Computed values

When a Hf atom (bonded to 7 O at 2.07 to 2.36 Å; 6.6 Å into the amorphous HfO2 from the interface) in a stack of amorphous HfO2 on monolayer WSe2 is calculated with HSE06 on HSE06+D3(BJ) geometries (remark: one small model of the interface), the ground-state Hf partial charge from intrinsic atomic orbitals is 1.55 e.
When the formation of Ru(CH3C(O)CHC(CH2)O)(acac)2* + OH* from Ru(acac)3* + O* over Ru(10-15) (acac: acetylacetonate) is calculated with rev-vdW-DF2 (remark: this method puts whole depositions too far uphill), the ΔrE for separately adsorbed species is -0.42 eV.
We ran HISS on a molecule of H2 occupying an interstice in an amorphous oxide of In and Ga in the atomic ratio 3:1 (remark: a learned potential made the glass; not checked against measurements) and found that its standard deviation over void-adjacent sites of the lowest single-step barrier for H2 dissociation into a metal-bound H and a hydroxyl in charge state 0 is 0.19 eV and its σ of the lowest single-hop migration energy Em of H2 over void-adjacent sites (q = 0) is 0.65 eV.
When Ti on Al's site in CuAl2 (I4/mcm) (rich limits set by the pure elements or spontaneous vacancies, ignoring other compounds) is calculated with optB86b-vdW on r²SCAN geometries (remark: not checked against measurements), the defect formation energy of dissolved Ti, Cu-rich chemical potentials, bulk Ti reference is -0.44 eV and the defect formation energy of dissolved Ti, Al-rich chemical potentials, bulk Ti reference is -0.20 eV.